r²SCAN+rVV10 predicts that amorphous tin-arsenic-selenium (7 at.% Sn, 25 at.% As and 68 at.% Se) (remark: a learned potential made the glass) has a phonon heat capacity C_v(500 K) in the harmonic approximation of 0.303 J/g·K and a phonon heat capacity C_v(600 K) in the harmonic approximation of 0.305 J/g·K. r²SCAN predicts that amorphous Ni63W20B17 (remark: a learned potential made the glass) has a phonon heat capacity C_v(100 K) in the harmonic approximation of 0.163 J/g·K, a phonon heat capacity C_v(150 K) in the harmonic approximation of 0.220 J/g·K, a phonon heat capacity C_v(200 K) in the harmonic approximation of 0.254 J/g·K, a phonon heat capacity C_v(250 K) in the harmonic approximation of 0.275 J/g·K, a phonon heat capacity C_v(300 K) in the harmonic approximation of 0.289 J/g·K and a phonon heat capacity C_v(400 K) in the harmonic approximation of 0.305 J/g·K. r²SCAN+rVV10 gives a-Zr-Hf-Ta-O (cation ratio Zr:Hf:Ta = 67:25:8) (remark: a learned potential made the glass) a phonon heat capacity C_v(500 K) in the harmonic approximation of 0.443 J/g·K and a phonon heat capacity C_v(600 K) in the harmonic approximation of 0.458 J/g·K. r²SCAN+rVV10 gives amorphous Ta75Ti15Ba10 oxide (remark: a learned potential made the glass) a phonon heat capacity C_v(100 K) in the harmonic approximation of 0.139 J/g·K, a phonon heat capacity C_v(150 K) in the harmonic approximation of 0.202 J/g·K, a phonon heat capacity C_v(200 K) in the harmonic approximation of 0.250 J/g·K, a phonon heat capacity C_v(250 K) in the harmonic approximation of 0.287 J/g·K, a phonon heat capacity C_v(300 K) in the harmonic approximation of 0.315 J/g·K and a phonon heat capacity C_v(400 K) in the harmonic approximation of 0.352 J/g·K. r²SCAN+rVV10 predicts that amorphous Sn15Te85 (remark: a learned potential made the glass) has a phonon heat capacity C_v(500 K) in the harmonic approximation of 0.196 J/g·K and a phonon heat capacity C_v(600 K) in the harmonic approximation of 0.196 J/g·K. r²SCAN+rVV10 predicts that amorphous tin-arsenic-tellurium-selenium (14 at.% Sn, 5 at.% As, 9 at.% Te and 72 at.% Se) (remark: a learned potential made the glass) has a phonon heat capacity C_v(500 K) in the harmonic approximation of 0.277 J/g·K and a phonon heat capacity C_v(600 K) in the harmonic approximation of 0.278 J/g·K. r²SCAN+rVV10 gives a-B-Si-Ge-O (cation ratio B:Si:Ge = 44:39:17) (remark: a learned potential made the glass; the cells have voids) a phonon heat capacity C_v(500 K) in the harmonic approximation of 0.932 J/g·K and a phonon heat capacity C_v(600 K) in the harmonic approximation of 0.999 J/g·K. r²SCAN gives amorphous cobalt-iron-hafnium alloy (67 at.% Co, 21 at.% Fe and 12 at.% Hf) (remark: a learned potential made the glass; some cells are partly ordered) a phonon heat capacity C_v(500 K) in the harmonic approximation of 0.334 J/g·K and a phonon heat capacity C_v(600 K) in the harmonic approximation of 0.336 J/g·K. r²SCAN+rVV10 predicts that amorphous silver-germanium-tellurium (19 at.% Ag, 43 at.% Ge and 38 at.% Te) (remark: a learned potential made the glass) has a phonon heat capacity C_v(100 K) in the harmonic approximation of 0.194 J/g·K, a phonon heat capacity C_v(150 K) in the harmonic approximation of 0.220 J/g·K, a phonon heat capacity C_v(200 K) in the harmonic approximation of 0.232 J/g·K, a phonon heat capacity C_v(250 K) in the harmonic approximation of 0.238 J/g·K, a phonon heat capacity C_v(300 K) in the harmonic approximation of 0.241 J/g·K and a phonon heat capacity C_v(400 K) in the harmonic approximation of 0.244 J/g·K. r²SCAN predicts that amorphous cobalt-boron alloy (86 at.% Co and 14 at.% B) (remark: a learned potential made the glass) has a phonon heat capacity C_v(500 K) in the harmonic approximation of 0.455 J/g·K and a phonon heat capacity C_v(600 K) in the harmonic approximation of 0.461 J/g·K. r²SCAN+rVV10 gives amorphous Si69Al31 oxide (remark: a learned potential made the glass; the cells have voids) a phonon heat capacity C_v(500 K) in the harmonic approximation of 0.983 J/g·K and a phonon heat capacity C_v(600 K) in the harmonic approximation of 1.05 J/g·K. r²SCAN+rVV10 predicts that amorphous As45Se38S17 (remark: a learned potential made the glass) has a phonon heat capacity C_v(100 K) in the harmonic approximation of 0.237 J/g·K, a phonon heat capacity C_v(150 K) in the harmonic approximation of 0.288 J/g·K, a phonon heat capacity C_v(200 K) in the harmonic approximation of 0.314 J/g·K, a phonon heat capacity C_v(250 K) in the harmonic approximation of 0.329 J/g·K, a phonon heat capacity C_v(300 K) in the harmonic approximation of 0.338 J/g·K and a phonon heat capacity C_v(400 K) in the harmonic approximation of 0.347 J/g·K.